{"compound": "Ru2B3", "space_group": "P63/mmc", "method": "r2SCAN", "ΔHf [eV per atom]": -0.4}
{"compound": "cubic CdTe", "method": "r2SCAN+rVV10", "ΔHf [eV per atom]": -0.5, "measured": "formation enthalpy -23 kcal/mol, or -0.499 eV/atom"}
{"compound": "PdAuTlPb", "space_group": "P3m1", "method": "PBEsol", "ΔHf [eV per atom]": -0.1}
{"compound": "LaSmO2Te", "space_group": "P3m1", "method": "HSE06", "ΔHf [eV per atom]": -3.0}
{"compound": "Mo2GeAs", "space_group": "P-6m2", "method": "r2SCAN", "ΔHf [eV per atom]": -0.2}
{"compound": "GaVO4", "space_group": "P2_12_12_1", "method": "r2SCAN", "ΔHf [eV per atom]": -2.3}
{"compound": "V2CAs", "space_group": "P6_3/mmc", "method": "r2SCAN", "ΔHf [eV per atom]": -0.6}
{"compound": "Al2Sb3", "space_group": "P3m1", "system": "non-spin-polarized", "method": "r2SCAN+rVV10", "ΔHf [eV per atom]": -0.1}
{"compound": "Tl2TiO3", "space_group": "Pnma", "method": "r2SCAN+rVV10", "ΔHf [eV per atom]": -2.1}
{"compound": "MnRh2O4", "space_group": "Pnma", "method": "r2SCAN+U", "ΔHf [eV per atom]": -1.3}
{"compound": "Ti5O9(SO3)", "space_group": "P-1", "method": "HSE06", "ΔHf [eV per atom]": -2.8}
{"compound": "Hf6BC5", "space_group": "C2/m", "method": "r2SCAN", "ΔHf [eV per atom]": -1.0}